Task: estimate the vdW-DF2 result for Ni2PdCo3 (P-6m2).
Answer: net magnetic moment μ 1.09 μ_B/atom

Q: What does r2SCAN give for the (0001) A-type Pu2O3 surface (t_film = 11.7 Å)?
A: The net magnetic moment μ is 2.00 μ_B/atom.

Q: What does HSE06 give for a 2D sheet of Ni2MnS6 (C2/m) (2-layer slab)?
A: The net magnetic moment μ is 0.33 μ_B/atom.

Task: estimate the HSE06 result for TaTi2O6 (P-31m).
Answer: net magnetic moment μ 0.11 μ_B/atom